Calculated properties

## B2 CoGa [Pm-3m, #221], neutral gallium-site vacancy (VGa), Ga-rich conditions
r²SCAN results
remark: ends as Co on Ga's site beside a vacancy of Co
formation energy: 1.2 eV

## PtAu2F8 [P-1, #2]
r²SCAN+rVV10 results
exfoliation energy without relaxing the layer: 39.5 meV/Å²
layer spacing in the crystal: 3.69 Å
shortest contact between layers: 2.52 Å

## HfGeTe4 [Cmc21, #36], neutral hafnium-site vacancy (VHf), Hf-rich conditions
r²SCAN+rVV10 results
remark: ends as Te on Hf's site beside a vacancy of Te
change of net moment: 0.0 μB

## GeNb₂O₆ [Cc], Er-for-Ge substitution, at the defect's most favorable μ limit
r²SCAN with HSE06 band edges results
remark: further charges may be stable
formation energy with Fermi level in mid gap: 0.56 eV

## ScRhZn4 [F-43m, #216], (110)-oriented surface, ScRhZn2 termination above 2 Zn, from the bulk band edges
HSE06 results
electron affinity: 3.1 eV

## NbO2 [I41/amd], (103) surface, ending in NbO over O
r²SCAN results
tensile surface stress averaged over directions: -0.9 N/m

## Y6ZrO12 [R-3, #148], (21-31)-oriented surface, O (out of 3 O) termination above 3 O and O, from the bulk band edges
r²SCAN results
ionization energy: 6.4 eV

## ramanite-(Cs) (CsB5O6(OH)4·2H2O)
r²SCAN+rVV10 results
energy above hull: 2 meV/atom
cohesive energy: 5.19 eV/atom
density: 2.33 g/cm³

## alpha-quartz SiO2 [P3221, #154], sodium-hafnium pair (Na(i)–Hf(Si))
HSE06 results
metastable transition level above valence band (+1/0): 6.83 eV
metastable transition level below conduction band (+1/0): 0.95 eV

## InAl3N4 [Cm, #8], aluminum-site vacancy (VAl), Wyckoff position 2a (0.75, 0, 0.09)
r²SCAN with HSE06 band edges results
remark: further charges may be stable
zero phonon line (electron capture at charge 0): 2.17 eV
relaxation energy (electron capture at charge 0): 0.53 eV
mean phonon energy (electron capture at charge 0): 60 meV
lower bound on the Huang Rhys factor (electron capture at charge 0): 8.7
classical barrier to nonradiative capture (electron capture at charge 0): 1.29 eV
emission peak if radiative (electron capture at charge 0): 1.65 eV

## olivine NaYGeO4, (010)-oriented surface, a half layer of Na termination above O
r²SCAN results
outer atoms move out from slab middle (Na): 0.10 Å

## Mg2Mo3O8 [P63mc], Cl on O's site, site 2a at 0 0 0.05, in the growth that favours it most
r²SCAN with HSE06 band edges results
formation energy with Fermi level in mid gap: 0.96 eV

## AgOCN [P21/m, #11], (100)-oriented surface, O termination above C, from the bulk band edges
HSE06 results
ionization energy: 7.0 eV

## m-HfO2, aluminum-aluminum pair (AlHf–AlHf)
HSE06 results
remark: the host may rearrange around Al_Hf–Al_Hf(+2); a lower state of Al_Hf–Al_Hf(+2) may be missing
metastable transition level above valence band (+2/+1): 1.01 eV
metastable transition level below conduction band (+2/+1): 4.67 eV

## sapphire (Al2O3), lanthanum-carbon pair (LaAl–CAl)
HSE06 results
remark: C_Al–La_Al(+3) may not be converged; the host may rearrange around C_Al–La_Al(+3)
binding energy (positive if they attract) (C_Al(+2) + La_Al(+1) → C_Al–La_Al(+3)): 0.59 eV

## BaCuN [C2/c, #15], (001)-oriented surface, Ba termination above N
r²SCAN results
work function: 2.4 eV